When Ni₂HfGa (Fm-3m, #225) is calculated with DFT (r2SCAN), the formation energy is -0.56 eV/atom.